DFT results

We ran r2SCAN on Ba2In2O5 (space group Ima2) and found that its K_0 is 103 GPa.

We ran r2SCAN+U on LiCrV4O12 (space group C2/c) and found that its K_0 is 92 GPa.

We ran r2SCAN on Ca5GdF12 (space group R32) and found that its mass per unit volume is 4.02 g/cc, its decomposition energy (negative if stable) is 185 meV atom⁻¹ and its N(E_F) is 0.45 per eV per atom.

When BiIr2O6 (space group P-31m) is calculated with HSE06, the theoretical E_g is 0.8 eV.

When AuNb7S16 (space group P2/c) is calculated with r2SCAN+rVV10, the formation energy is -1.0 eV/atom.

When LiN3O4·2H2O (space group C2/c) is calculated with r2SCAN+rVV10, the mass per unit volume is 1.92 g/cc, the decomposition energy (negative if stable) is 154 meV atom⁻¹ and the crystal binding energy relative to isolated atoms is 3.76 eV/atom.

When GeW2Si3O14 (space group P2) is calculated with HSE06, the theoretical direct band gap is 4.84 eV.

We ran HSE06 with spin-orbit coupling on SrBi2Se4 (space group R-3m) and found that its ΔE_g (smallest vertical gap minus band gap, HSE06 with SOC) is 0.00 eV and its SOC-induced band gap narrowing (HSE06) is 0.69 eV.

When CdInGaGeN4 (space group I-4) is calculated with r2SCAN, the K_0 is 166 GPa.

We ran r2SCAN on the (114) surface of Hf4ZnGa11 (space group P4mm) and found that its E_surf is 1.2 J/m^2.

We ran HSEsol on Ca8Hf3GeO16 (space group P2_1/m) and found that its mass per unit volume is 5.54 g/cc.

When CaNd6N7 (space group R-3) is calculated with r2SCAN, the volume per atom is 17 Å3/atom.

When Rh5Si4 (space group P2_1/m) is calculated with r2SCAN, the mass per unit volume is 8.45 g/cc, the crystal binding energy relative to isolated atoms is 5.82 eV/atom and the N(E_F) is 0.525 per eV per atom.

We ran r2SCAN+rVV10 on Ba2PdH4 (space group Pnma) and found that its total magnetic moment per atom is 0.0 Bohr magnetons per atom.

When Sr20Ag33 (space group Immm) is calculated with r2SCAN+rVV10, the formation energy is -0.2 eV/atom.

When MnAl3Cr4O12 (space group P-1) is calculated with r2SCAN+U, the volume per atom is 9 Å3/atom.

We ran r2SCAN on a (100) slab of CuAu (space group Pmma) and found that its vacuum work function is 5.0 eV.

We ran r2SCAN+rVV10 on Sr8Sb5Br (space group I-4) and found that its volume per atom is 35 Å3/atom.

When Ca3Lu2Ge3O12 (space group Ia-3d) is calculated with r2SCAN, the K_0 is 122 GPa.

When an interstitial H atom (H_{i}) in ZnBeTe2 (space group Pna2_1) is calculated with r2SCAN+rVV10, the E_b of one added H atom is -1.94 eV, the ΔV_rel(H_i) is 3.7 Å^3 and the change in total cell magnetisation on addition of one hydrogen atom is 0.00 μB.

When LiGaZrSn2Ta2O13 (space group C222_1) is calculated with HSE06, the theoretical direct band gap is 4.89 eV, the theoretical band gap including spin-orbit coupling is 4.89 eV, the mass per unit volume is 7.11 g/cc and the decomposition energy (negative if stable) is 41 meV atom⁻¹.

When Ir (space group C2/m) is calculated with a learned potential, on slabs that it relaxed and DFT didn't, the mean surface energy γ of the equilibrium morphology (slabs relaxed by ML force field, not by DFT) is 2.52 J/m^2, the area fraction of the dominant facet family in the Wulff shape (MLIP-relaxed slabs, no DFT relaxation) is 39 %, the flatness of the equilibrium crystal shape from slabs relaxed with a machine-learning potential rather than DFT is 1.64, the Wulff shape elongation (MLIP-relaxed slabs, no DFT relaxation) is 1.01 and the sphericity of the equilibrium crystal shape from slabs relaxed with a machine-learning potential rather than DFT is 0.86.

We ran r2SCAN on RbNa2VO4 (space group I-42m) and found that its formation energy is -2.4 eV/atom.

When an interstitial H atom (H_{i}) in Sc12V8C19 (space group R-3m) is calculated with LDA, the E_b of one added H atom is 1.52 eV, the ΔV_rel(H_i) is -0.9 Å^3 and the change in total cell magnetisation on addition of one hydrogen atom is 0.00 μB.